First-principles data

Within PBEsol on rescaled r2SCAN geometries, a freestanding 0.21-nm-thick (0001)-oriented thin film of Ru (#194) (1-atomic-layer slab) is found to have a largest local magnetic moment on any atom of 1.39 μB and a summed site magnetic moments Σm_i per 1-atom cell of 1.39 μB.
A freestanding 1.26-nm-thick (10-10)-oriented thin film of WC (#187) (asymmetric slab of 10 atomic layers, C-terminated top surface) was studied in r²SCAN (remark: magnetic here, unlike the bulk, perhaps spuriously; functionals differ widely on its moments; another spin state competes), where its largest local magnetic moment on any atom equals 0.20 μB, its minimum local magnetic moment (negative if antiparallel to the largest) equals -0.04 μB and its summed site magnetic moments Σm_i per 10-atom cell equals 0.21 μB.
Cleavage through a sheet of S on Co sites in the (0001) plane of Co (P63/mmc) (4.78 S per nm² or 1 per 4 primitive cells of the plane, neutral cell, cut between atomic planes 1.98 Å apart) was studied in PBEsol, where its maximum local magnetic moment at a rigid opening of 2.2 Å equals 1.76 μB and its maximum local magnetic moment at large rigid separation equals 1.75 μB.
A free-standing 1.18 nm thick (001) film of NbAs (I41md) (8 atomic layers, unlike faces with the top one Nb-terminated) was studied in r²SCAN (remark: magnetic here, unlike the bulk, perhaps spuriously), where its largest local magnetic moment on any atom equals 1.23 μB, its minimum local magnetic moment (negative if antiparallel to the largest) equals -0.05 μB and its summed site magnetic moments Σm_i per 8-atom cell equals 1.24 μB.